compound  symmetry  functional  result
NaLa5Se8  I-4  r²SCAN+rVV10 shifted to the HSE06 gap  zero-frequency electronic refractive index 2.76; high-frequency dielectric constant 7.62; real part of the complex refractive index at 589 nm 3.04; optical anisotropy Δn in the long-wavelength limit 0.023; birefringence (λ = 589 nm) 0.020; optical absorption edge at 1 μm⁻¹ (direct transitions only) 2.62 eV
C14H11N2O11Tb  P-1  r²SCAN+rVV10 shifted to the HSE06 gap  zero-frequency electronic refractive index 1.80; high-frequency dielectric constant 3.23; real part of the complex refractive index at 589 nm 1.85; optical anisotropy Δn in the long-wavelength limit 0.409; birefringence (λ = 589 nm) 0.468; constringence 18
Yb2CoRhO6  C2/m  r²SCAN+U shifted to the HSE06 gap  zero-frequency electronic refractive index 2.64; high-frequency dielectric constant 6.95; real part of the complex refractive index at 589 nm 3.09; optical anisotropy Δn in the long-wavelength limit 0.174; birefringence (λ = 589 nm) 0.431; optical absorption edge at 1 μm⁻¹ (direct transitions only) 2.48 eV
K2SrP4O12  I-4  r²SCAN shifted to the HSE06 gap  zero-frequency electronic refractive index 1.55; high-frequency dielectric constant 2.39; real part of the complex refractive index at 589 nm 1.56; optical anisotropy Δn in the long-wavelength limit 0.011; birefringence (λ = 589 nm) 0.011; constringence 83
ilmenite NaBiO3  R-3  r²SCAN shifted to the HSE06 gap  zero-frequency electronic refractive index 2.01; high-frequency dielectric constant 4.05; real part of the complex refractive index at 589 nm 2.12; optical anisotropy Δn in the long-wavelength limit 0.095; birefringence (λ = 589 nm) 0.109; optical absorption edge at 1 μm⁻¹ (direct transitions only) 2.86 eV
CrSbO4  I4_1md  r²SCAN+U shifted to the HSE06 gap  zero-frequency electronic refractive index 2.05; high-frequency dielectric constant 4.22; real part of the complex refractive index at 589 nm 2.10; optical anisotropy Δn in the long-wavelength limit 0.136; birefringence (λ = 589 nm) 0.144; constringence 31
PdSBr2  P-1  r²SCAN+rVV10 shifted to the HSE06 gap  zero-frequency electronic refractive index 2.63; high-frequency dielectric constant 6.93; real part of the complex refractive index at 589 nm 3.03; optical anisotropy Δn in the long-wavelength limit 0.576; birefringence (λ = 589 nm) 0.738; optical absorption edge at 1 μm⁻¹ (direct transitions only) 2.39 eV
FeRhNbO6  P42nm  r²SCAN+U shifted to the HSE06 gap  zero-frequency electronic refractive index 2.95; high-frequency dielectric constant 8.70; real part of the complex refractive index at 589 nm 3.51; optical anisotropy Δn in the long-wavelength limit 0.028; birefringence (λ = 589 nm) 0.197; optical absorption edge at 1 μm⁻¹ (direct transitions only) 1.55 eV
LiHgPO4  P-42_1m  r²SCAN shifted to the HSE06 gap  zero-frequency electronic refractive index 1.78; high-frequency dielectric constant 3.18; real part of the complex refractive index at 589 nm 1.81; optical anisotropy Δn in the long-wavelength limit 0.078; birefringence (λ = 589 nm) 0.089; constringence 39
Rb3La2SmS6  C2/m  r²SCAN+rVV10 shifted to the HSE06 gap  zero-frequency electronic refractive index 2.13; high-frequency dielectric constant 4.55; real part of the complex refractive index at 589 nm 2.23; optical anisotropy Δn in the long-wavelength limit 0.102; birefringence (λ = 589 nm) 0.127; constringence 15
NaLa2GaS5  Cmc2_1  r²SCAN shifted to the HSE06 gap  zero-frequency electronic refractive index 2.47; high-frequency dielectric constant 6.12; real part of the complex refractive index at 589 nm 2.64; optical anisotropy Δn in the long-wavelength limit 0.078; birefringence (λ = 589 nm) 0.070; optical absorption edge at 1 μm⁻¹ (direct transitions only) 2.55 eV
SrV6O11  P2_1/m  r²SCAN+U shifted to the HSE06 gap  zero-frequency electronic refractive index 2.68; high-frequency dielectric constant 7.16; real part of the complex refractive index at 589 nm 2.99; optical anisotropy Δn in the long-wavelength limit 0.278; birefringence (λ = 589 nm) 1.058; optical absorption edge at 1 μm⁻¹ (direct transitions only) 1.43 eV
C15H24N2O4  P1  r²SCAN+rVV10 shifted to the HSE06 gap  zero-frequency electronic refractive index 1.67; high-frequency dielectric constant 2.78; real part of the complex refractive index at 589 nm 1.69; optical anisotropy Δn in the long-wavelength limit 0.176; birefringence (λ = 589 nm) 0.194; constringence 38
BaPbSi2O6  Cmcm  r²SCAN shifted to the HSE06 gap with spin–orbit coupling  zero-frequency electronic refractive index 1.78; high-frequency dielectric constant 3.16; real part of the complex refractive index at 589 nm 1.81; optical anisotropy Δn in the long-wavelength limit 0.039; birefringence (λ = 589 nm) 0.042; constringence 38
Hg2MnF8  C2/m  r²SCAN+U shifted to the HSE06 gap  zero-frequency electronic refractive index 1.78; high-frequency dielectric constant 3.19; real part of the complex refractive index at 589 nm 1.83; optical anisotropy Δn in the long-wavelength limit 0.101; birefringence (λ = 589 nm) 0.116; constringence 23
RbPb2MoF8  P2/m  r²SCAN+U shifted to the HSE06 gap  zero-frequency electronic refractive index 1.73; high-frequency dielectric constant 3.00; real part of the complex refractive index at 589 nm 1.77; optical anisotropy Δn in the long-wavelength limit 0.043; birefringence (λ = 589 nm) 0.045; constringence 29
C5H7BrO2Pd  P-1  r²SCAN+rVV10 shifted to the HSE06 gap  zero-frequency electronic refractive index 1.84; high-frequency dielectric constant 3.40; real part of the complex refractive index at 589 nm 1.90; optical anisotropy Δn in the long-wavelength limit 0.233; birefringence (λ = 589 nm) 0.285; constringence 20
C18H16CoN6O2S2  P-1  r²SCAN+rVV10 shifted to the HSE06 gap  zero-frequency electronic refractive index 1.80; high-frequency dielectric constant 3.24; real part of the complex refractive index at 589 nm 1.84; optical anisotropy Δn in the long-wavelength limit 0.352; birefringence (λ = 589 nm) 0.393; constringence 23
Rb2TeI2Br4  I4/m  r²SCAN+rVV10 shifted to the HSE06 gap  zero-frequency electronic refractive index 2.30; high-frequency dielectric constant 5.27; real part of the complex refractive index at 589 nm 2.62; optical anisotropy Δn in the long-wavelength limit 0.260; birefringence (λ = 589 nm) 0.534; optical absorption edge at 1 μm⁻¹ (direct transitions only) 2.64 eV
FrAgS  Cmcm  r²SCAN+rVV10 shifted to the HSE06 gap  zero-frequency electronic refractive index 2.09; high-frequency dielectric constant 4.39; real part of the complex refractive index at 589 nm 2.19; optical anisotropy Δn in the long-wavelength limit 0.207; birefringence (λ = 589 nm) 0.248; constringence 14
Sr2MgSi2O7  P21/c  r²SCAN shifted to the HSE06 gap  zero-frequency electronic refractive index 1.64; high-frequency dielectric constant 2.69; real part of the complex refractive index at 589 nm 1.65; optical anisotropy Δn in the long-wavelength limit 0.015; birefringence (λ = 589 nm) 0.015; constringence 68
AgAsSeO6  P312  r²SCAN shifted to the HSE06 gap  zero-frequency electronic refractive index 2.00; high-frequency dielectric constant 3.99; real part of the complex refractive index at 589 nm 2.08; optical anisotropy Δn in the long-wavelength limit 0.043; birefringence (λ = 589 nm) 0.047; optical absorption edge at 1 μm⁻¹ (direct transitions only) 2.82 eV
RuOBr2  Immm  r²SCAN+rVV10 shifted to the HSE06 gap  zero-frequency electronic refractive index 3.44; high-frequency dielectric constant 11.8; optical anisotropy Δn in the long-wavelength limit 2.098; birefringence (λ = 589 nm) 4.216; optical absorption edge at 1 μm⁻¹ (direct transitions only) 1.86 eV; calculated optical absorption onset relative to E_g 0.12 eV
Na2TlVCl6  P1  r²SCAN+U+rVV10 shifted to the HSE06 gap  zero-frequency electronic refractive index 1.82; high-frequency dielectric constant 3.30; real part of the complex refractive index at 589 nm 1.87; optical anisotropy Δn in the long-wavelength limit 0.019; birefringence (λ = 589 nm) 0.033; optical absorption edge at 1 μm⁻¹ (direct transitions only) 2.73 eV